Q: What does r2SCAN give for near-interface V_Si in a SiO2/Si0.75Ge0.25(001) stack (Si0.75Ge0.25 strained to Si) (2.0 Å into the Si0.75Ge0.25 from interface 2, at a site bonded to 4 Si) (remark: one site in one model; one charge is only metastable; the defect moves or rebonds away from this site; includes a wider rearrangement of the stack; not converged with the cell's size; the same calculation in HSE06 missed its lab check)?
A: The thermodynamic charge transition level ε(+2/0) referenced to the Si0.75Ge0.25 valence band maximum is -0.83 eV, the thermodynamic charge transition level ε(0/-1) referenced to the Si0.75Ge0.25 valence band maximum is 0.92 eV, the thermodynamic charge transition level ε(0/-2) referenced to the Si0.75Ge0.25 valence band maximum is 0.92 eV and the thermodynamic charge transition level ε(-1/-2) referenced to the Si0.75Ge0.25 valence band maximum is 0.91 eV.

Task: estimate the TASK result for a Si vacancy near the pseudomorphic Si0.75Ge0.25/Si(001) interface (2.0 Å into the Si from interface 1, at a site bonded to 4 Si) (remark: one site in one model; one charge is only metastable; a nearby site is lower; a lower state of another sort isn't counted; the same calculation in HSE06 missed its lab check).
Answer: thermodynamic charge transition level ε(+2/+1) referenced to the Si0.75Ge0.25 valence band maximum -0.34 eV and thermodynamic charge transition level ε(+1/0) referenced to the Si0.75Ge0.25 valence band maximum -0.29 eV

Task: estimate the r2SCAN result for an O vacancy with added F near the interface of HfO2/SiO2 on Si0.75Ge0.25(001) strained to Si (0.1 Å into the amorphous SiO2 from interface 1, the upper (001) face of Si0.75Ge0.25 against SiO2) (remark: one site in one model; the same calculation in HSE06 missed its lab check).
Answer: thermodynamic charge transition level ε(+1/-1) referenced to the Si0.75Ge0.25 valence band maximum 0.28 eV